Relaxed structures from a DFT study of Be on Si's site next to interstitial F in SiC (P63mc)

They can include metastable forms and reference structures, such as a clean host or a free molecule. Learned potentials proposed many of the starting structures, and made any amorphous part.

A periodic cell (BeC200FSi199, charge -1), relaxed in DD-r2SCAN (15.1% exact exchange):
401
Lattice="15.3472 0 0 -7.6736 13.2911 0 0 0 20.0951" pbc="T T T"
Si 0 0.001 -0.001
Si 3.073 0.002 -0.001
Si 12.274 0.002 -0.001
Si 1.538 2.66 -0.001
Si 13.809 2.66 -0.001
Si 0 5.317 -0.001
Si -6.139 10.631 -0.001
Si -3.069 10.632 -0.001
Si 3.069 10.632 -0.001
Si 6.138 10.631 -0.001
C 7.673 2.582 1.729
C 6.112 5.34 1.807
C 9.235 5.341 1.807
C 0 0.002 1.883
C 3.071 0.004 1.883
C 12.276 0.004 1.883
C 1.537 2.659 1.883
C 4.612 2.663 1.881
C 10.734 2.663 1.881
C 13.81 2.659 1.883
C -3.07 5.315 1.883
C 0 5.316 1.884
C 3.069 5.315 1.883
C -4.606 7.98 1.883
C -1.535 7.975 1.882
C 1.535 7.975 1.882
C 4.605 7.98 1.883
C 7.673 7.974 1.882
C -6.14 10.635 1.883
C -3.071 10.634 1.883
C 0 10.632 1.881
C 3.071 10.634 1.883
C 6.139 10.635 1.883
C -1.538 13.287 1.88
C 1.537 13.287 1.88
Be 7.673 4.437 1.983
Si 0 1.776 2.508
Si 3.084 1.781 2.506
Si 6.187 1.801 2.466
Si 9.159 1.801 2.466
Si 12.263 1.781 2.506
Si -1.542 4.434 2.506
Si 1.541 4.434 2.506
Si 4.653 4.451 2.48
Si 10.694 4.451 2.48
Si 6.147 7.045 2.481
Si 9.2 7.045 2.481
Si -3.076 7.087 2.503
Si 0 7.089 2.507
Si 3.075 7.087 2.503
Si -4.605 9.743 2.506
Si -1.536 9.748 2.507
Si 1.535 9.748 2.507
Si 4.604 9.743 2.506
Si 7.673 9.738 2.507
Si -6.137 12.407 2.508
Si -3.064 12.41 2.505
Si 0 12.41 2.502
Si 3.063 12.41 2.505
Si 6.136 12.407 2.508
F 7.675 4.073 3.47
C 0 1.776 4.401
C 3.077 1.779 4.402
C 6.164 1.793 4.406
C 9.182 1.793 4.406
C 12.269 1.779 4.402
C -1.537 4.433 4.401
C 1.537 4.433 4.401
C 4.62 4.441 4.401
C 10.727 4.441 4.401
C -3.07 7.092 4.4
C 0 7.091 4.401
C 3.069 7.092 4.4
C 6.137 7.085 4.402
C 9.209 7.085 4.402
C -1.535 9.749 4.401
C 1.534 9.749 4.401
C 7.673 9.747 4.402
C -4.604 9.752 4.401
C 4.603 9.752 4.401
C -6.138 12.409 4.401
C -3.066 12.412 4.401
C 0 12.407 4.4
C 3.066 12.412 4.401
C 6.137 12.409 4.401
C 7.673 4.44 4.852
Si 0 0.003 5.019
Si 3.073 0.006 5.018
Si 6.144 0.01 5.017
Si 9.203 0.01 5.017
Si 12.274 0.006 5.018
Si 1.539 2.661 5.018
Si 4.619 2.667 5.015
Si 10.728 2.667 5.015
Si 13.808 2.661 5.018
Si 0 5.318 5.018
Si 3.074 5.319 5.016
Si 12.273 5.319 5.016
Si -4.604 7.979 5.016
Si -1.536 7.976 5.018
Si 1.535 7.976 5.018
Si 4.604 7.979 5.016
Si 7.673 7.971 5.016
Si -6.139 10.635 5.019
Si -3.068 10.638 5.018
Si 0 10.636 5.019
Si 3.068 10.638 5.018
Si 6.139 10.635 5.019
Si 6.079 5.362 5.119
Si 9.268 5.362 5.12
Si 7.673 2.591 5.189
C 0 0.002 6.906
C 3.071 0.003 6.907
C 12.276 0.003 6.907
C -1.536 2.66 6.906
C 1.536 2.66 6.906
C 4.609 2.661 6.911
C 10.738 2.661 6.911
C -3.07 5.319 6.91
C 0 5.317 6.905
C 3.07 5.319 6.91
C -4.603 7.976 6.91
C -1.535 7.976 6.906
C 1.534 7.976 6.906
C 4.603 7.976 6.91
C 7.673 7.975 6.911
C -6.139 10.634 6.906
C -3.07 10.634 6.906
C 0 10.633 6.907
C 3.07 10.634 6.906
C 6.139 10.634 6.906
C -1.533 13.289 6.913
C 1.533 13.289 6.913
C 7.673 2.618 7.028
C 6.121 5.329 6.983
C 9.225 5.329 6.983
Si 1.535 0.888 7.533
Si 4.606 0.886 7.537
Si 10.741 0.886 7.537
Si 13.811 0.888 7.533
Si 0 3.545 7.532
Si 3.07 3.546 7.536
Si 12.276 3.546 7.536
Si -1.534 6.203 7.533
Si 1.533 6.203 7.533
Si -3.069 8.863 7.534
Si 0 8.861 7.533
Si 3.069 8.863 7.534
Si 6.138 8.863 7.536
Si 9.209 8.863 7.536
Si -4.604 11.521 7.533
Si -1.537 11.517 7.535
Si 1.536 11.517 7.535
Si 4.604 11.521 7.533
Si 7.673 11.521 7.533
Si 7.673 0.853 7.588
Si 6.13 3.54 7.579
Si 9.217 3.54 7.579
Si 4.588 6.214 7.569
Si 7.673 6.215 7.571
Si 10.759 6.214 7.569
C 1.534 0.887 9.424
C 4.605 0.886 9.43
C 10.741 0.886 9.43
C 13.812 0.887 9.424
C 0 3.545 9.424
C 3.069 3.545 9.428
C 12.278 3.545 9.428
C -1.534 6.203 9.426
C 1.533 6.203 9.426
C 4.595 6.209 9.449
C 10.752 6.209 9.449
C -3.069 8.862 9.426
C 0 8.86 9.425
C 3.068 8.862 9.426
C 6.138 8.862 9.429
C 9.209 8.862 9.429
C -4.604 11.52 9.425
C -1.536 11.516 9.427
C 1.535 11.516 9.427
C 4.604 11.52 9.425
C 7.673 11.52 9.425
C 7.673 0.868 9.463
C 6.134 3.544 9.457
C 9.212 3.544 9.457
C 7.673 6.207 9.452
Si 0 0.001 10.045
Si 3.069 0 10.046
Si 12.278 0 10.046
Si -1.534 2.659 10.046
Si 1.534 2.659 10.046
Si 0 5.317 10.046
Si -1.534 7.975 10.046
Si 1.534 7.975 10.046
Si -6.139 10.634 10.046
Si -3.07 10.632 10.046
Si 0 10.631 10.046
Si 3.07 10.632 10.046
Si 6.139 10.634 10.046
Si 4.599 2.656 10.058
Si 7.673 2.652 10.064
Si 10.747 2.656 10.058
Si -3.064 5.317 10.055
Si 3.064 5.317 10.055
Si 6.134 5.32 10.064
Si 9.213 5.32 10.064
Si -4.602 7.98 10.055
Si 4.601 7.98 10.055
Si 7.673 7.98 10.056
Si -1.539 13.283 10.06
Si 1.539 13.283 10.06
C 0 0 11.929
C 3.067 -0.001 11.93
C 12.279 -0.001 11.93
C -1.534 2.658 11.93
C 1.533 2.658 11.93
C 4.6 2.656 11.937
C 7.673 2.656 11.941
C 10.747 2.656 11.937
C -3.067 5.316 11.935
C 0 5.316 11.93
C 3.066 5.316 11.935
C 6.137 5.318 11.941
C 9.21 5.318 11.941
C -4.604 7.978 11.935
C -1.535 7.975 11.93
C 1.534 7.975 11.93
C 4.603 7.978 11.935
C 7.673 7.979 11.936
C -6.139 10.634 11.93
C -3.071 10.632 11.93
C 0 10.632 11.93
C 3.07 10.632 11.93
C 6.139 10.634 11.93
C -1.539 13.287 11.939
C 1.539 13.287 11.939
Si 0 1.772 12.56
Si 3.066 1.77 12.562
Si 6.136 1.77 12.564
Si 9.21 1.77 12.564
Si 12.281 1.77 12.562
Si -1.533 4.429 12.561
Si 1.532 4.429 12.561
Si 4.601 4.43 12.564
Si 7.673 4.431 12.565
Si 10.745 4.43 12.564
Si -3.069 7.089 12.561
Si 0 7.088 12.559
Si 3.068 7.089 12.561
Si 6.138 7.092 12.564
Si 9.208 7.092 12.564
Si -4.605 9.749 12.561
Si -1.536 9.747 12.559
Si 1.535 9.747 12.559
Si 4.605 9.749 12.561
Si 7.673 9.75 12.562
Si -6.14 12.405 12.56
Si -3.074 12.403 12.562
Si 0 12.403 12.562
Si 3.073 12.403 12.562
Si 6.14 12.405 12.56
C 0 1.771 14.448
C 3.066 1.77 14.448
C 6.136 1.77 14.447
C 9.21 1.77 14.447
C 12.281 1.77 14.448
C -1.533 4.429 14.448
C 1.532 4.429 14.448
C 4.602 4.429 14.447
C 7.673 4.43 14.447
C 10.745 4.429 14.447
C -3.069 7.089 14.448
C 0 7.088 14.448
C 3.069 7.089 14.448
C 6.139 7.091 14.448
C 9.208 7.091 14.448
C -4.605 9.749 14.448
C -1.536 9.747 14.448
C 1.535 9.747 14.448
C 4.605 9.749 14.448
C 7.673 9.75 14.448
C -6.14 12.405 14.448
C -3.074 12.402 14.446
C 0 12.403 14.447
C 3.074 12.402 14.446
C 6.14 12.405 14.448
Si 0 0 15.072
Si 3.067 -0.001 15.072
Si 12.279 -0.001 15.072
Si -1.534 2.657 15.072
Si 1.533 2.657 15.072
Si 4.601 2.656 15.068
Si 7.673 2.657 15.066
Si 10.746 2.656 15.068
Si -3.068 5.315 15.069
Si 0 5.315 15.072
Si 3.067 5.315 15.069
Si 6.138 5.317 15.067
Si 9.209 5.317 15.067
Si -4.605 7.977 15.069
Si -1.535 7.974 15.071
Si 1.535 7.974 15.071
Si 4.604 7.977 15.069
Si 7.673 7.977 15.07
Si -6.14 10.634 15.072
Si -3.071 10.633 15.071
Si 0 10.632 15.071
Si 3.071 10.632 15.071
Si 6.139 10.634 15.072
Si -1.539 13.288 15.065
Si 1.539 13.288 15.065
C 4.6 2.656 16.943
C 7.673 2.653 16.938
C 10.747 2.656 16.943
C -3.066 5.315 16.945
C 3.065 5.315 16.945
C 6.136 5.319 16.94
C 9.21 5.319 16.94
C -4.604 7.979 16.946
C 4.603 7.979 16.946
C 7.673 7.978 16.947
C -1.542 13.285 16.938
C 1.541 13.285 16.938
C 0 0 16.954
C 3.068 -0.001 16.953
C 12.279 -0.001 16.953
C -1.534 2.658 16.954
C 1.534 2.658 16.954
C 0 5.316 16.953
C -1.535 7.974 16.953
C 1.534 7.974 16.953
C -6.139 10.634 16.954
C -3.071 10.632 16.952
C 0 10.632 16.952
C 3.07 10.632 16.952
C 6.139 10.634 16.954
Si 1.535 0.886 17.585
Si 4.605 0.886 17.58
Si 7.673 0.871 17.556
Si 10.742 0.886 17.58
Si 13.812 0.886 17.585
Si 0 3.544 17.585
Si 3.07 3.544 17.582
Si 6.136 3.544 17.569
Si 9.211 3.544 17.569
Si 12.276 3.544 17.582
Si -1.535 6.201 17.583
Si 1.535 6.201 17.583
Si 4.599 6.205 17.571
Si 7.673 6.203 17.574
Si 10.748 6.205 17.57
Si -3.071 8.86 17.583
Si 0 8.86 17.583
Si 3.07 8.86 17.583
Si 6.139 8.86 17.583
Si 9.208 8.86 17.583
Si -4.605 11.519 17.585
Si -1.536 11.518 17.581
Si 1.536 11.518 17.581
Si 4.604 11.519 17.585
Si 7.673 11.519 17.585
C 7.673 0.853 19.414
C 6.134 3.544 19.437
C 9.212 3.544 19.437
C 4.59 6.211 19.44
C 7.673 6.206 19.447
C 10.757 6.211 19.44
C 1.535 0.887 19.473
C 4.606 0.886 19.468
C 10.741 0.886 19.468
C 13.812 0.887 19.473
C 0 3.544 19.473
C 3.07 3.545 19.47
C 12.277 3.545 19.47
C -1.533 6.202 19.471
C 1.533 6.202 19.471
C -3.069 8.862 19.471
C 0 8.86 19.471
C 3.069 8.862 19.471
C 6.138 8.861 19.47
C 9.208 8.861 19.47
C -4.605 11.52 19.473
C -1.537 11.515 19.469
C 1.537 11.515 19.469
C 4.604 11.52 19.473
C 7.673 11.52 19.473
Si 7.673 2.626 20.035
Si 6.145 0 20.087
Si 9.201 0 20.087
Si 4.616 2.664 20.089
Si 10.731 2.664 20.089
Si 3.074 5.319 20.092
Si 6.125 5.324 20.075
Si 9.221 5.324 20.075
Si 12.273 5.319 20.092
Si -1.536 7.974 20.093
Si 1.535 7.974 20.093
Si 4.603 7.97 20.093
Si 7.673 7.965 20.092
Si 10.743 7.97 20.092
Si 0 10.633 20.091

A periodic cell (BeC200FSi199, charge -3), relaxed in DD-r2SCAN (15.1% exact exchange):
401
Lattice="15.3472 0 0 -7.6736 13.2911 0 0 0 20.0951" pbc="T T T"
Si -0.001 0.001 0
Si 3.07 0.002 -0.001
Si 6.139 0.002 0.001
Si 9.208 0.001 -0.001
Si 12.277 0 0
Si 1.535 2.659 -0.001
Si 4.604 2.659 0.001
Si 7.673 2.658 0.001
Si 10.742 2.658 -0.001
Si -3.07 5.316 0
Si 0 5.316 0.001
Si 3.07 5.316 0.001
Si 6.139 5.316 0.001
Si 9.207 5.316 0.001
Si -4.605 7.975 0
Si -1.535 7.975 0.001
Si 1.535 7.975 0.001
Si 4.604 7.974 -0.001
Si 7.672 7.974 -0.001
Si -3.07 10.634 0
Si 0 10.634 0
Si 6.138 10.634 0
C 0.001 0.001 1.879
C 3.072 0.001 1.878
C 6.138 0.001 1.882
C 9.206 0.001 1.878
C 12.276 0.001 1.878
C -1.535 2.662 1.874
C 1.536 2.66 1.879
C 4.604 2.659 1.884
C 7.673 2.659 1.884
C 10.741 2.66 1.878
C -3.07 5.318 1.881
C 0 5.317 1.881
C 3.07 5.316 1.883
C 6.139 5.316 1.884
C 9.207 5.316 1.882
C -4.605 7.975 1.881
C -1.535 7.975 1.882
C 1.534 7.974 1.881
C 4.603 7.972 1.879
C 7.673 7.972 1.878
C -6.137 10.632 1.873
C -3.07 10.633 1.881
C -0.001 10.633 1.881
C 3.066 10.632 1.874
C 6.138 10.632 1.879
Si -0.002 1.776 2.511
Si 3.068 1.772 2.516
Si 6.139 1.772 2.517
Si 9.21 1.771 2.517
Si 12.278 1.775 2.512
Si -1.536 4.43 2.515
Si 1.534 4.431 2.516
Si 4.604 4.431 2.517
Si 7.674 4.43 2.517
Si 10.743 4.43 2.516
Si -3.07 7.088 2.516
Si 0 7.089 2.516
Si 3.069 7.089 2.516
Si 6.138 7.09 2.516
Si 9.208 7.088 2.515
Si -4.605 9.748 2.515
Si -1.535 9.748 2.516
Si 1.535 9.748 2.515
Si 4.6 9.747 2.511
Si 7.676 9.746 2.51
Si -6.137 12.403 2.51
Si -3.07 12.406 2.515
Si 0 12.406 2.516
Si 3.067 12.403 2.512
Si 6.137 12.406 2.521
C 0 1.784 4.385
C 3.069 1.773 4.403
C 6.139 1.772 4.403
C 9.209 1.772 4.402
C 12.277 1.782 4.385
C -1.535 4.434 4.397
C 1.534 4.433 4.401
C 4.604 4.431 4.404
C 7.673 4.43 4.403
C 10.742 4.433 4.399
C -3.07 7.09 4.401
C -0.001 7.089 4.401
C 3.067 7.087 4.401
C 6.138 7.089 4.403
C 9.209 7.087 4.4
C -4.603 9.746 4.399
C -1.536 9.747 4.401
C 1.531 9.746 4.397
C 4.594 9.741 4.385
C 7.682 9.741 4.384
C -6.13 12.401 4.384
C -3.068 12.405 4.4
C -0.003 12.404 4.399
C 3.06 12.4 4.385
C 6.138 12.405 4.399
Si 0.012 0.009 5.017
Si 12.262 0.009 5.028
Si 1.529 2.659 5.03
Si 4.603 2.657 5.03
Si 7.677 2.656 5.032
Si 10.748 2.658 5.035
Si 13.81 2.657 5.037
Si -3.069 5.316 5.029
Si -0.003 5.316 5.029
Si 3.067 5.318 5.029
Si 6.139 5.318 5.03
Si 9.211 5.316 5.029
Si -4.605 7.976 5.028
Si -1.536 7.975 5.027
Si 1.533 7.978 5.029
Si 4.6 7.979 5.03
Si 7.676 7.978 5.029
Si -3.071 10.633 5.028
Si 0.001 10.633 5.029
Si 3.07 10.636 5.037
Si 6.137 10.618 5.017
Si 9.205 10.635 5.032
Si -4.606 13.287 5.029
Si -1.533 13.289 5.029
Si 1.537 13.287 5.035
C 0.076 0.046 6.842
C 12.2 0.045 6.849
C 6.137 10.544 6.842
C 3.087 0 6.908
C 6.139 0 6.908
C -1.537 2.668 6.902
C 1.541 2.674 6.909
C 4.605 2.659 6.91
C 7.674 2.658 6.91
C 10.737 2.674 6.904
C -3.071 5.321 6.908
C 0 5.32 6.907
C 3.068 5.317 6.909
C 6.139 5.315 6.91
C 9.208 5.316 6.908
C -4.604 7.975 6.908
C -1.536 7.975 6.908
C 1.531 7.973 6.907
C 4.593 7.961 6.909
C 7.682 7.96 6.908
C -6.137 10.632 6.905
C -3.069 10.633 6.908
C -0.004 10.632 6.908
C 3.06 10.63 6.902
C 1.518 13.288 6.904
Si 1.546 0.894 7.528
Si 4.608 0.882 7.539
Si 7.678 0.88 7.544
Si -0.012 3.54 7.544
Si 3.067 3.548 7.539
Si 6.142 3.543 7.539
Si 9.216 3.544 7.544
Si 12.283 3.537 7.543
Si -1.536 6.202 7.538
Si 1.531 6.205 7.539
Si 4.6 6.203 7.539
Si 7.679 6.201 7.539
Si 10.744 6.202 7.538
Si 6.137 8.847 7.528
Si -3.071 8.862 7.537
Si 0 8.863 7.538
Si 3.067 8.873 7.544
Si 9.206 8.87 7.539
Si -4.614 11.517 7.539
Si -1.534 11.518 7.538
Si 1.544 11.519 7.543
Si 7.636 11.54 7.547
Si 10.734 0.891 7.565
Si 13.802 0.86 7.588
Si 4.622 11.541 7.588
F 6.145 12.402 8.155
C 1.55 0.888 9.424
C 4.607 0.885 9.429
C 7.666 0.881 9.431
C 10.719 0.9 9.411
C 3.072 3.546 9.429
C 6.14 3.543 9.428
C 0.009 3.571 9.433
C 9.209 3.553 9.431
C 12.276 3.557 9.43
C -1.536 6.207 9.429
C 1.533 6.204 9.429
C 4.604 6.199 9.429
C 7.676 6.201 9.429
C 10.744 6.205 9.429
C 3.05 8.84 9.433
C 6.145 8.847 9.424
C -3.069 8.861 9.428
C -0.004 8.86 9.429
C 9.216 8.853 9.432
C -4.594 11.516 9.432
C -1.536 11.517 9.429
C 1.523 11.514 9.43
C 13.843 0.974 9.46
C 4.543 11.448 9.46
C 7.729 11.487 9.475
Si 3.064 0.002 10.042
Si 6.144 0.002 10.045
Si 9.253 0.013 10.03
Si 15.309 0.024 10.044
Si 10.754 2.613 10.03
Si 1.527 2.655 10.039
Si 4.605 2.657 10.043
Si 7.683 2.653 10.041
Si 0.002 5.319 10.046
Si 3.068 5.317 10.044
Si 6.14 5.317 10.043
Si 9.209 5.311 10.045
Si 12.275 5.308 10.044
Si -1.535 7.975 10.046
Si 1.534 7.971 10.046
Si 4.603 7.983 10.039
Si 7.669 7.978 10.042
Si 10.742 7.972 10.046
Si -3.067 10.635 10.046
Si 0.006 10.639 10.044
Si 6.099 10.654 10.044
Be 12.27 0.005 10.064
Si -1.533 2.658 10.059
Si -6.126 10.625 10.07
Si 3.071 10.632 10.059
C 0.002 0.003 11.944
C 1.534 2.66 11.933
C 4.604 2.658 11.932
C 7.675 2.657 11.932
C 10.745 2.658 11.931
C -3.069 5.319 11.935
C -0.002 5.321 11.937
C 3.068 5.317 11.933
C 6.139 5.317 11.932
C 9.21 5.317 11.934
C -4.602 7.974 11.936
C -1.536 7.975 11.935
C 1.53 7.974 11.937
C 4.603 7.975 11.933
C 7.675 7.975 11.934
C -3.068 10.631 11.936
C -0.003 10.631 11.935
C 6.138 10.629 11.944
C -4.603 13.29 11.934
C -1.535 13.289 11.934
C 1.536 13.289 11.931
C 12.275 0.001 11.968
C -1.535 2.675 11.954
C -6.126 10.625 11.956
C 3.055 10.625 11.954
Si 12.28 1.737 12.538
Si 9.22 1.765 12.548
Si 3.101 12.421 12.538
Si 6.106 12.424 12.536
Si -0.01 1.77 12.555
Si 3.065 1.771 12.553
Si 6.142 1.771 12.553
Si -1.537 4.427 12.563
Si 1.531 4.429 12.555
Si 4.604 4.431 12.554
Si 7.676 4.428 12.553
Si 10.746 4.418 12.551
Si -3.07 7.086 12.558
Si 0 7.089 12.559
Si 3.069 7.092 12.555
Si 6.138 7.093 12.553
Si 9.207 7.089 12.556
Si -4.602 9.745 12.567
Si -1.533 9.749 12.558
Si 1.537 9.751 12.563
Si 4.601 9.757 12.555
Si 7.667 9.754 12.556
Si -6.148 12.408 12.556
Si -3.07 12.406 12.556
Si 0.012 12.408 12.551
C 6.139 1.772 14.45
C 4.604 4.431 14.45
C 7.674 4.43 14.45
C 0 1.774 14.456
C 3.069 1.773 14.45
C 9.209 1.772 14.45
C 12.278 1.781 14.458
C -1.535 4.437 14.459
C 1.534 4.431 14.452
C 10.743 4.432 14.451
C -3.07 7.089 14.453
C -0.001 7.089 14.454
C 3.068 7.089 14.452
C 6.138 7.089 14.45
C 9.209 7.089 14.452
C -4.6 9.744 14.46
C -1.535 9.747 14.453
C 1.529 9.743 14.459
C 4.602 9.746 14.456
C 7.675 9.745 14.455
C -6.136 12.405 14.455
C -3.069 12.404 14.452
C -0.001 12.404 14.451
C 3.061 12.401 14.458
C 6.145 12.401 14.457
Si 3.068 -0.001 15.067
Si 6.141 -0.001 15.066
Si 12.277 0 15.052
Si 1.531 2.657 15.067
Si 4.604 2.657 15.065
Si 7.678 2.656 15.064
Si 10.748 2.656 15.064
Si 13.807 2.658 15.066
Si -3.07 5.316 15.069
Si -0.002 5.317 15.07
Si 3.068 5.317 15.066
Si 6.14 5.317 15.065
Si 9.21 5.315 15.066
Si -4.604 7.974 15.07
Si -1.535 7.975 15.069
Si 1.533 7.976 15.07
Si 4.604 7.979 15.067
Si 7.673 7.977 15.067
Si -6.14 10.633 15.067
Si -3.068 10.633 15.07
Si 0 10.634 15.069
Si 3.067 10.638 15.066
Si 6.139 10.639 15.065
Si 1.54 13.288 15.064
Si 7.669 13.288 15.065
C 0.001 0.001 16.957
C 3.07 0.001 16.955
C 6.139 0.001 16.955
C 9.206 0.001 16.956
C 12.277 0 16.953
C -1.534 2.66 16.958
C 1.536 2.659 16.956
C 4.604 2.659 16.954
C 7.673 2.659 16.954
C 10.741 2.66 16.956
C -3.071 5.317 16.957
C 0.001 5.317 16.957
C 3.069 5.316 16.955
C 6.138 5.316 16.954
C 9.208 5.316 16.955
C -4.604 7.974 16.957
C -1.535 7.975 16.957
C 1.534 7.974 16.957
C 4.604 7.973 16.956
C 7.673 7.974 16.955
C -6.139 10.633 16.956
C -3.069 10.634 16.957
C -0.001 10.634 16.957
C 3.068 10.631 16.958
C 6.138 10.631 16.957
Si 1.533 0.886 17.582
Si 4.604 0.887 17.581
Si 7.674 0.887 17.581
Si 10.744 0.885 17.579
Si 13.81 0.885 17.579
Si -0.001 3.544 17.582
Si 3.069 3.544 17.581
Si 6.139 3.544 17.581
Si 9.208 3.543 17.581
Si 12.277 3.543 17.581
Si -1.535 6.202 17.583
Si 1.535 6.202 17.583
Si 4.604 6.203 17.581
Si 7.673 6.202 17.581
Si 10.742 6.202 17.583
Si -3.07 8.861 17.583
Si 0 8.862 17.583
Si 3.07 8.862 17.582
Si 6.138 8.862 17.582
Si 9.207 8.861 17.582
Si -4.605 11.52 17.582
Si -1.534 11.52 17.583
Si 1.536 11.521 17.581
Si 4.604 11.521 17.579
Si 7.671 11.52 17.581
C 1.535 0.887 19.472
C 4.605 0.887 19.472
C 7.672 0.888 19.472
C 10.742 0.887 19.471
C 13.812 0.887 19.471
C 0.001 3.545 19.472
C 3.071 3.545 19.472
C 6.138 3.545 19.473
C 9.206 3.545 19.472
C 12.276 3.545 19.472
C -1.535 6.203 19.474
C 1.535 6.202 19.474
C 4.604 6.201 19.472
C 7.673 6.201 19.472
C 10.742 6.202 19.474
C -3.07 8.861 19.474
C 0 8.861 19.474
C 3.069 8.859 19.472
C 6.138 8.86 19.472
C 9.208 8.86 19.471
C -4.604 11.52 19.471
C -1.535 11.52 19.474
C 1.533 11.52 19.472
C 4.603 11.519 19.471
C 7.673 11.519 19.472
Si -1.535 2.659 20.092
Si -6.139 10.633 20.092
Si 3.069 10.633 20.092
